LC-ωPBE-D3(BJ)/SMD//B3LYP-D4 gives the wet-etch step in which aqueous OH⁻ breaks the In-N bond of the InN cluster model In(NH2)2(NH3)-NHIn(NH2)2(NH3) (reactants plus 3 explicit H2O, etchant conc. 1 M, hydrolysis route) (remark: this method missed its lab check; the change with temperature is unreliable; the metal has fewer neighbors than in many solids, so may react far more easily than its film; the metal may hold too few waters; ωB97M-V's barriers on metals are below measured ones; forms with a further bridge, which can be much lower, were left out) a log₁₀(k_TST/s⁻¹) per bond (80 °C, [etchant] = 1 M) of 6.1.